According to transition-state theory on r²SCAN+rVV10, MoCl5 adsorbed on a full inhibitor layer of benzoic acid (bound by PhCOOH → C7H5O2* + ½ H2; 2.0 per nm²) on clean molybdenum (110) surface (1.54 nm² periodic slab, gas held at 10 Pa) (remark: not checked against measurements; with estimated vibrations) has a common logarithm of the fraction of sites occupied by the intact molecule at equilibrium at 400 °C, disregarding reactions of 0.0.
At the transition-state theory on optB88-vdW//r²SCAN+rVV10 level, tris(tert-butoxy)(hydroxy)silane adsorbed on a full inhibitor layer of butanethiol (bound by BuSH → C4H9S* + ½ H2; 6.1 per nm²), less one molecule per cell, on clean copper (111) surface (1.48 nm² periodic slab, gas held at 10 Pa) (remark: not checked against measurements; with estimated vibrations) shows a common logarithm of the fraction of sites occupied by the intact molecule at equilibrium at 250 °C, disregarding reactions of -8.0.
According to transition-state theory on rev-vdW-DF2//r²SCAN+rVV10, tricarbonyl(trimethylenemethane)ruthenium adsorbed on a full inhibitor layer of hexafluoroacetylacetone (enol) (bound by Hhfac → C5HO2F6* + ½ H2; 2.5 per nm²) on clean ruthenium (0001) surface (1.57 nm² periodic slab, gas held at 10 Pa) (remark: not checked against measurements; with estimated vibrations) has a common logarithm of the fraction of sites occupied by the intact molecule at equilibrium at 250 °C, disregarding reactions of -11.0.
At the transition-state theory on optB88-vdW//r²SCAN+rVV10 level, tetrakis(dimethylamido)hafnium adsorbed on a full inhibitor layer of CF3C2H4SH (bound by CF3C2H4SH → C3H4SF3* + ½ H2; 6.1 per nm²), less one molecule per cell, on bare W(110) (1.48 nm² cell, gas at 10 Pa) (remark: not checked against measurements; the reference layer relaxed to a lower form; with estimated vibrations) shows a common logarithm of the fraction of sites occupied by the intact molecule at equilibrium at 250 °C, disregarding reactions of -8.1.
According to transition-state theory on optB88-vdW//r²SCAN+rVV10, MoCl5 adsorbed on a full inhibitor layer of acetic acid (bound by AcOH + OH* → C2H3O2* + H2O; 4.1 per nm²), less one molecule per cell, on amorphous MoO<sub>3</sub> slab with a surface OH density of 4.1 per nm², modeling the native oxide on molybdenum (1.46 nm² periodic slab, gas held at 10 Pa) (remark: not checked against measurements; a structure isn't fully relaxed; one patch of a glass that a learned potential made; the reference layer relaxed to a lower form; with estimated vibrations) has a common logarithm of the fraction of sites occupied by the intact molecule at equilibrium at 400 °C, disregarding reactions of -6.2.
According to transition-state theory on optB88-vdW//r²SCAN+rVV10, HfCl4 adsorbed on a full inhibitor layer of pinacolborane (bound by HBpin + H* → BC6H12O2* + H2; 3.3 per nm²) on non-crystalline HfO<sub>2</sub> with 6.7 surface OH groups per square nanometer (1.19 nm² periodic slab, gas held at 10 Pa) (remark: not checked against measurements; one patch of a glass that a learned potential made; with estimated vibrations) has a common logarithm of the fraction of sites occupied by the intact molecule at equilibrium at 250 °C, disregarding reactions of -7.8.
At the transition-state theory on r²SCAN+rVV10 level, MoO2Cl2 adsorbed on a full inhibitor layer of butylamine (bound by BuNH2 → C4H10N* + ½ H2; 5.6 per nm²), less one molecule per cell, on bare TiN(100) (1.78 nm² cell, gas at 10 Pa) (remark: not checked against measurements; with estimated vibrations) shows a common logarithm of the fraction of sites occupied by the intact molecule at equilibrium at 400 °C, disregarding reactions of 0.0.
At the transition-state theory on r²SCAN+rVV10 level, MoO2Cl2 adsorbed on a full inhibitor layer of aniline (bound by aniline → aniline*; 1.3 per nm²) on clean iridium (111) surface (1.59 nm² periodic slab, gas held at 10 Pa) (remark: not checked against measurements; with estimated vibrations) shows a common logarithm of the fraction of sites occupied by the intact molecule at equilibrium at 400 °C, disregarding reactions of 0.0.
At the transition-state theory on optB88-vdW//r²SCAN+rVV10 level, HfCl4 adsorbed on a full inhibitor layer of butylphosphonic acid (bound by BuPO3H2 → PC4H10O3* + ½ H2; 5.2 per nm²), less one molecule per cell, on bare cubic TaN(100), distorted (1.54 nm² cell, gas at 10 Pa) (remark: not checked against measurements; its electronic state is in doubt; the adsorbed precursor has a lower state, perhaps behind a barrier; the ideal slab's distortion is peculiar to this cell; the reference layer relaxed to a lower form; with estimated vibrations) shows a common logarithm of the fraction of sites occupied by the intact molecule at equilibrium at 250 °C, disregarding reactions of -6.3.
According to transition-state theory on HSE06-D3(BJ)//r²SCAN+rVV10, (1,3-cyclohexadiene)(methylcyclopentadienyl)iridium adsorbed on non-crystalline SiO<sub>2</sub> with 4.1 surface OH groups per square nanometer (1.45 nm² periodic slab, gas held at 10 Pa) (remark: not checked against measurements; one patch of a glass that a learned potential made; the slab has a lower form) has a common logarithm of the fraction of sites occupied by the intact molecule at equilibrium at 250 °C, disregarding reactions of -3.6.
According to transition-state theory on rev-vdW-DF2//r²SCAN+rVV10, H2 adsorbed on amorphous Si3N4 with 4.3 NH2 and 4.3 NH per nm², carrying the product of N-H* + Ru(acac)2(CO)2 → N-Ru(acac)(CO)2* + Hacac (2.33 nm² periodic slab, gas held at 10 Pa) (remark: not checked against measurements; one patch of a glass that a learned potential made; the precursor's own reaction is doubtful; the slab has a lower form) has a common logarithm of the fraction of sites occupied by the intact molecule at equilibrium at 250 °C, disregarding reactions of -8.1.
At the transition-state theory on r²SCAN+rVV10 level, H2 adsorbed on Si(100)-(2×1), with one H on each dimer atom, carrying the product of Mo(C6H6)2 → Mo(C6H6)* + C6H6 (1.18 nm² periodic slab, gas held at 10 Pa) (remark: not checked against measurements; a bond of the adsorbed molecule is much longer than in the gas; the precursor's own reaction is doubtful) shows a common logarithm of the fraction of sites occupied by the intact molecule at equilibrium at 250 °C, disregarding reactions of -3.7.